[PBE] B2 NiAl [Pm-3m], -0.8% uniaxial strain along [001]: density of states within about 0.2 eV of the Fermi level = 0.420 states/eV per atom, mean Fermi velocity = 7.333 10⁵ m/s, energy relative to the unstrained cell = 0.174 meV/atom, uniaxial stress, positive in tension = -0.661 GPa
[rev-vdW-DF2] PbGe2SiTe5 [P3m1] (remark: doubtful): density of states within about 0.2 eV of the Fermi level = 0.451 states/eV per atom
[PBEsol] Bi2RuAlO6 [R-3]: density of states within about 0.2 eV of the Fermi level = 0.441 states/eV per atom, spin polarisation near the Fermi level = -86.31 %, largest spin moment on one atom = 0.718 μB
[vdW-DF] TiNbRu4Al2 [P4/mmm], +2% biaxial strain in the (001) plane: density of states within about 0.2 eV of the Fermi level = 0.660 states/eV per atom, energy relative to the unstrained cell = 13.11 meV/atom, mean in-plane stress, positive in tension = 6.790 GPa